crystal; system; method; remark; result
unsupported (101) nanosheet comprising 7 cationic layers of orthorhombic Pca21-ZrO2; polar axis ∥ c, adsorbate-free; r2SCAN+rVV10; "not checked against measurements; it may have no barrier to the lower form; only metastable"; "average bond length of 2-fold coordinated O at the negative polar surface 2.00 Å; mean Bader charge on O atoms coordinated to 2 cations on the negatively poled surface -1.24 e; average bond length of 3-fold coordinated O at the negative polar surface 2.14 Å; mean Bader charge on O atoms coordinated to 3 cations on the negatively poled surface -1.31 e"
unsupported (011) nanosheet comprising 4 cationic layers of orthorhombic Pca21-Hf0.5Zr0.5O2; polar axis c, Hf and Zr in alternate planes, 1×2 cell, with 1 × (O²⁻ added on the positive face and O²⁻ taken off on the negative face) per 75 Å² cell, faces named by its polarization as cut; r2SCAN+rVV10; "not checked against measurements; the film left that phase as it relaxed, and what it became depends on the search"; "mean bond length of oxygen with 2 cation neighbours on the positively polarised face 2.00 Å; ⟨q_Bader⟩ of O_2c at the positive polar surface -1.22 e; mean bond length of oxygen with 3 cation neighbours on the positively polarised face 2.11 Å; ⟨q_Bader⟩ of O_3c at the positive polar surface -1.30 e"
unsupported (001) nanosheet comprising 5 cationic layers of m-HfO2 (P21/c); without adsorbed species; r2SCAN+rVV10; not checked against measurements; "average bond length d_avg of surface O coordinated to 2 metal atoms 2.03 Å; mean Bader charge of 2-coordinate oxygen at the surface -1.27 e; average bond length d_avg of surface O coordinated to 3 metal atoms 2.04 Å; mean Bader charge of 3-coordinate oxygen at the surface -1.27 e; average bond length d_avg of surface O coordinated to 4 metal atoms 2.23 Å; mean Bader charge of 4-coordinate oxygen at the surface -1.36 e"